Within GGA-PBEsol, ordered MgAl₀.₅Ga₀.₅AsO in No. 7 is found to have an E_f of -1.4 eV/atom.
V₃NbCN₃ in No. 156 was studied in r2SCAN+D3(BJ)-ATM, where its E_f equals -1.0 eV/atom.
Within r2SCAN+SOC, Rh3Pt3Au2Zn4 in I4/mmm is found to have an E_f of -0.3 eV/atom.
Within r2SCAN meta-GGA, ZnAuCsTe₂ in No. 67 is found to have an E_f of -0.7 eV/atom.
Within WC, ordered LiMg₀.₅Zn₀.₅N in No. 160 (remark: doubtful: it includes the strain energy of another functional's geometry) is found to have an E_f of -0.5 eV/atom.
La₂YMgO in No. 123 was studied in SCAN, where its E_f equals -1.3 eV/atom.
Within MS1, Mg₂BC₂ in No. 139 is found to have an E_f of 0.1 eV/atom.
Within optB88-vdW, In₂NiY in No. 63 (remark: doubtful: it includes the strain energy of another functional's geometry) is found to have an E_f of -0.5 eV/atom.
Within MACE-MPA-0 (machine-learned potential), Zr₃SiSe in No. 63 is found to have an E_f of -0.9 eV/atom.
AgPdYMg in No. 216 was studied in HSE06 hybrid DFT (remark: doubtful: it includes the strain energy of another functional's geometry), where its E_f equals -0.6 eV/atom.
Within DFT-LDA, Al₂Ta in No. 63 (remark: doubtful: it includes the strain energy of another functional's geometry) is found to have an E_f of -0.2 eV/atom.
In₂YKI₆ in No. 146 was studied in GGA-PBEsol, where its E_f equals -1.2 eV/atom.
Within RPA@r2SCAN, AlWSr₂O₆ in No. 225 is found to have an E_f of -3.0 eV/atom.
PtSiGe in No. 31 was studied in PET-OMat-S (machine-learned potential), where its E_f equals -0.4 eV/atom.
W₃PN₂ in No. 155 was studied in r2SCAN meta-GGA, where its E_f equals 0.0 eV/atom.
Within r2SCAN+D3(BJ)-ATM, Al₂GaB₂N₅ in No. 8 is found to have an E_f of -1.1 eV/atom.